DFT results

According to SevenNet-0 (machine-learned potential), RhSb<sub>3</sub>Se<sub>4</sub>S<sub>4</sub> (C2/m, No. 12) (remark: doubtful: it includes the strain energy of another functional's geometry) has a mixing enthalpy with respect to R-3m RhSb<sub>3</sub>S<sub>8</sub> and R-3m RhSb<sub>3</sub>Se<sub>8</sub> of 2.395 meV atom⁻¹.
According to rMS-RPBEl, RhSb3Se3S5 (Cm) (remark: doubtful: it includes the strain energy of another functional's geometry) has a mixing enthalpy with respect to R-3m RhSb<sub>3</sub>S<sub>8</sub> and R-3m RhSb<sub>3</sub>Se<sub>8</sub> of 2.662 meV atom⁻¹.